Calculated properties

We ran DFT (PBEsol) on cubic LaPt$_{4}$In (F-43m, cubic) and found that its density of states within about 0.4 eV of the Fermi level is 0.441 states/eV per atom. When HfZr2Ti3N6 (P3m1) is calculated with DFT (PBEsol), the density of states within about 0.4 eV of the Fermi level is 0.364 states/eV per atom. When the (100) facet of monoclinic Ti$_{5}$MoN$_{6}$ (C2/m, monoclinic) (8.9 Å thick layer) is calculated with BLYP (remark: doubtful: it includes the strain energy of another functional's geometry), the surface energy is 2.2 J/m². When monoclinic NbVC (P2$_{1}$/m, monoclinic) is calculated with SevenNet-0 (machine-learned potential), the lowest optical phonon at the zone centre (negative if imaginary) is 154.5 cm⁻¹. When the (11-20) facet of trigonal GaAl$_{2}$PAs$_{2}$ (P3m1, trigonal) (7.9 Å thick layer) is calculated with DFT (PBE), the ionization energy is 5.3 eV. We ran DFT-LDA on zinc-blende GeC (F-43m, cubic) and found that its shear modulus (Hill average) is 168.8 GPa, its Young's modulus (Hill average) is 394.1 GPa, its energy of mixing from Ge and C in the Fd-3m structure is 376.1 meV/atom, its Poisson's ratio (Hill average) is 0.167, its longitudinal speed of sound in a polycrystal is 8.291 km/s and its transverse speed of sound in a polycrystal is 5.241 km/s. We ran PBEsol+U on the (100) facet of tetragonal AlVO$_{4}$ (I-4m2, tetragonal) (3.7 Å thick layer) and found that its ionization energy is 7.8 eV. We ran PET-MAD-S 1.6 (machine-learned potential) on the (001) facet of FeSi-type ZrSb (8.4 Å thick layer) and found that its surface energy is 1.1 J/m². We ran MACE-MPA-0 (machine-learned potential) on rhombohedral Na$_{2}$TaNbO$_{6}$ (R3, rhombohedral) and found that its volume is 12 Å³ per atom. We ran SevenNet-l3i5 (machine-learned potential) on a neutral germanium interstitial in trigonal Ge$_{3}$Si$_{5}$ (P3m1, trigonal) (supercell of 32 atoms, under germanium-rich conditions) and found that its formation energy is 2.0 eV. When a gallium substitutional on niobium in hexagonal NbSiC$_{2}$ (P6$_{3}$mc, hexagonal) (substituted fraction x = 1/8) is calculated with DFT-LDA, the density of states within about 0.4 eV of the Fermi level is 0.351 states/eV per atom. When the (110) facet of cubic BAs (F-43m, cubic) (20.4 Å thick layer) is calculated with DFT (PBEsol) (remark: doubtful: it includes the strain energy of another functional's geometry), the surface energy is 1.7 J/m².